First-principles data

1. Rb2NiBr5 in I4mm, (100) surface, 11.1 Å film: r2SCAN surface energy 0.1 J/m^2
2. hexagonal CoNi5(11-20) slab in P-6m2, 6.1 Å film: HSE06 (remark: doubtful: it includes the strain energy of another functional's geometry) surface energy 1.5 J/m^2